DFT results

orthorhombic SnGeSeTe (Pmn2₁), uniaxial strain ε = +1.5% along [100] by rev-vdW-DF2 -> lattice constant a 4.216 Å, lattice constant b 11.43 Å, lattice constant c 4.661 Å, density 5.884 g/cm³, mean distance to the nearest neighbour 2.776 Å, shortest distance from Sn to its first shell of neighbours 2.976 Å
tetragonal Ca₂TiNbO₆ (P4/mmm) by LDA (remark: doubtful) -> density of states within about 0.2 eV of the Fermi level 0.194 states/eV per atom
rhombohedral perovskite potassium niobium oxide by PBEsol -> mean electron mass 0.65 electron masses
stannous oxide, atomically thin sheet by HSE06 -> calculated band gap 3.32 eV
InGa2Bi3 (I-4m2) by PBEsol+D3(BJ) -> density of states within about 0.2 eV of the Fermi level 0.134 states/eV per atom
orthorhombic Al₃AsSb₂ (Imm2), biaxially strained by +2.4% in the (001) plane by GW (G0W0 from PBEsol) -> calculated smallest direct gap 1.677 eV
orthorhombic WGeSi (Cmmm), biaxially strained by +2.4% in the (001) plane by PBE -> longest distance from Si to its first shell of neighbours 2.815 Å, strain normal to the (001) plane -0.807 %
orthorhombic Li₄SnS₃O (Cmc2₁) by SevenNet-l3i5 (machine-learned potential) -> bulk modulus 38 GPa
trigonal In₃GaN₄ (P3m1), same cell size and shape as In₃ScN₄ by HSE06 -> calculated band gap 0.67 eV
tetragonal BaPd₂PSb (P4mm), (001) plane strained biaxially by +2%, remaining dimensions unchanged by MACE-MPA-0 (machine-learned potential) -> energy relative to the unstrained cell 7.208 meV/atom, mean in-plane stress, positive in tension 2.320 GPa
tellurium-I, biaxially strained by -0.8% in the (0001) plane by r2SCAN+D3(BJ) -> lowest optical phonon at the zone centre (negative if imaginary) 89.13 cm⁻¹
orthorhombic MgCoO₂ (Pmn2₁) by PBE (remark: not the ground state) -> largest spin moment on one atom 2.357 μB